DFT results

| Crystal | Case | Theory | Remark | Isotropic on-site force constant of Sb [eV/Å²] |
|---|---|---|---|---|
| zinc telluride | Sb_{Zn}, q = +1 | DFT-PBEsol | from a small supercell, whose images affect the defect strongly | 6.5 |